{"formula": "YRuIn5", "sg": "P4/mmm", "xc": "HISS+SOC", "theoretical E_gap [eV]": 0.00}
{"formula": "magnesium zinc cadmium telluride (MgZnCd5Te7)", "sg": "Cm, no. 8", "case": "under 3 GPa", "xc": "DFT-PBEsol", "lowest zone-centre optic mode frequency (negative when imaginary) [cm^-1]": 20.46}
{"formula": "Rb2K2Na4SeS3", "sg": "I4mm", "xc": "SevenNet-0 (machine-learned potential)", "bulk modulus K [GPa]": 20}
{"formula": "CuAu-I ordered InGaAs2", "sg": "P-4m2", "case": "+1% uniaxial strain along [001]", "xc": "PET-OMat-S+D3(BJ) (machine-learned potential)", "cell volume per atom [Å³ per atom]": 25.8}
{"formula": "HfLiZn intermetallic", "sg": "P-6m2, no. 187", "xc": "DFT-HSE06", "theoretical E_gap [eV]": 0.00}
{"formula": "beryllium mercury zinc selenide (BeHg2Zn2Se5)", "sg": "I-4m2, no. 119", "case": "uniaxial strain ε = -2.4% along [100]", "xc": "DFT-r2SCAN", "lowest zone-centre optic mode frequency (negative when imaginary) [cm^-1]": 20.48}
{"formula": "Rb2AgBiCl6", "sg": "Fm-3m", "case": "on the lattice of Cs2AgBiCl6", "xc": "DFT-r2SCAN", "hole effective mass mh* harmonically averaged over directions [m₀]": 0.436}
{"formula": "Ti6InBi intermetallic", "sg": "Pm-3, no. 200", "xc": "PET-OMAD-S (machine-learned potential)", "G_VRH [GPa]": 28.67, "VRH-averaged elastic modulus E [GPa]": 78.96, "elastic stiffness c11 [GPa]": 183.6, "elastic stiffness c12 [GPa]": 68.58, "elastic stiffness c44 [GPa]": 17.27, "VRH Poisson's ratio": 0.377}
{"formula": "calcite CaCO3", "case": "+2.25% isotropic strain within the (10-10) plane", "xc": "DFT (LDA)", "strain energy [meV per atom]": 4.203, "direction-averaged in-plane stress σip (positive for tension) [GPa]": 2.572}
{"formula": "La2NiSi3", "sg": "Pmm2", "case": "on the lattice of Sr2NiSi3", "xc": "r²SCAN+rVV10", "N(E) within ~0.2 eV of EF [states/eV per atom]": 0.574}
{"formula": "LaNi3Cu2 intermetallic", "sg": "P6/mmm, no. 191", "xc": "DFT-HSE06", "N(E) within ~0.4 eV of EF [states/eV per atom]": 0.354}
{"formula": "Au5ZnAl2", "sg": "Cmmm", "xc": "DFT-r2SCAN", "cell volume per atom [Å³ per atom]": 16.3}
{"formula": "indium gallium aluminum nitride (In3GaAl2N6)", "sg": "P3m1, no. 156", "case": "-1.2% isotropic strain within the (0001) plane", "xc": "DFT-PBEsol", "lowest zone-centre optic mode frequency (negative when imaginary) [cm^-1]": 51.74}
{"formula": "CoTeI", "sg": "Pmmn", "case": "+2.4% uniaxial strain along [100]", "xc": "rVV10", "lowest zone-centre optic mode frequency (negative when imaginary) [cm^-1]": 51.26}
{"formula": "Al5As2Sb3", "sg": "R3m", "xc": "DFT-r2SCAN", "effective mass of electrons [m₀]": 0.19}
{"formula": "ε-Au3In", "case": "under 6 GPa", "xc": "DFT-r2SCAN", "remark": "without LO-TO splitting", "highest phonon wavenumber at q = 0 (without LO–TO splitting) [cm^-1]": 169}
{"formula": "magnesium zinc aluminum oxide (MgZn2Al2O6)", "sg": "R3m, no. 160", "xc": "HISS", "theoretical direct gap Eg,dir [eV]": 5.070}
{"formula": "hafnium zirconium titanium silicide (HfZrTi2Si4)", "sg": "Pm, no. 6", "xc": "DFT-r2SCAN", "N(E) within ~0.2 eV of EF [states/eV per atom]": 0.255}
{"formula": "chalcopyrite ZnGeP2", "sg": "I-42d", "xc": "DFT-r2SCAN", "E_form [eV per atom]": -0.29, "experimental value": "formation enthalpy = -96.7 kJ/mol"}
{"formula": "cadmium zinc indium oxide (CdZn2In2O6)", "sg": "R3m, no. 160", "case": "-1.5% isotropic strain within the (11-20) plane", "xc": "DFT-PBEsol", "remark": "without LO-TO splitting", "highest phonon wavenumber at q = 0 (without LO–TO splitting) [cm^-1]": 676}
{"formula": "rhombohedral Sb2Te3", "case": "uniaxial strain ε = -0.8% along [1-100]", "xc": "DFT (LDA)", "lowest zone-centre optic mode frequency (negative when imaginary) [cm^-1]": 52.51}
{"formula": "KMgN3O6", "sg": "R3, no. 146", "xc": "DFT-r2SCAN", "theoretical direct gap Eg,dir [eV]": 3.081}
{"formula": "InAlSb2", "sg": "P-4m2", "case": "+0.8% biaxial strain in the (001) plane", "xc": "PET-MAD-S 1.6+D3(BJ) (machine-learned potential)", "remark": "without LO-TO splitting", "highest phonon wavenumber at q = 0 (without LO–TO splitting) [cm^-1]": 319}
{"formula": "HfPt2Ga intermetallic", "sg": "P6_3/mmc, no. 194", "case": "+1.5% biaxial strain in (11-20), no Poisson relaxation", "xc": "PET-OMAD-S (machine-learned potential)", "remark": "without LO-TO splitting", "highest phonon wavenumber at q = 0 (without LO–TO splitting) [cm^-1]": 206}
{"formula": "Ge2Sn4Se5Te", "sg": "P3m1, no. 156", "case": "-1% isotropic strain within the (11-20) plane", "xc": "HSE12", "theoretical direct gap Eg,dir [eV]": 0.524}
{"formula": "InGa2Al2Sb5", "sg": "I-4m2", "xc": "DFT-r2SCAN", "theoretical direct gap Eg,dir [eV]": 0.646}
{"formula": "YBi3O4Se2", "sg": "Amm2, no. 38", "case": "-0.5% isotropic strain within the (001) plane", "xc": "HSE12s", "theoretical E_gap [eV]": 2.18}
{"formula": "Sc6CuAuIn4 intermetallic", "sg": "I4/mmm, no. 139", "case": "+3% isotropic strain within the (001) plane", "xc": "DFT-HSE06", "theoretical E_gap [eV]": 0.00}
{"formula": "NbSi5C6", "sg": "P3m1, no. 156", "xc": "r²SCAN+D3(BJ)-ATM", "E_form [eV per atom]": -0.21}
{"formula": "Ga7N3As4", "sg": "R3, no. 146", "xc": "DFT-PBEsol", "effective mass of electrons [m₀]": 0.04}
{"formula": "InAlPSb", "sg": "P222_1, no. 17", "case": "same cell size and shape as InAlAsSb", "xc": "DFT-r2SCAN", "theoretical E_gap [eV]": 0.55}
{"formula": "BaMgAuGa2 intermetallic", "sg": "Imm2, no. 44", "xc": "DFT-r2SCAN", "cell volume per atom [Å³ per atom]": 23.6}